{"compound": "Hg3Mg5", "space_group": "P6_3/mcm", "method": "DFT-r2SCAN", "density [g/cm^3]": 6.96, "energy relative to competing phases [meV per atom]": -3, "crystal binding energy relative to isolated atoms [eV/atom]": 1.47, "DOS at EF [per eV per atom]": 0.26}
{"compound": "V2SrBaO6", "space_group": "P6_3/mmc", "method": "DFT-r2SCAN", "magnetic moment per atom [μB/atom]": 0.20}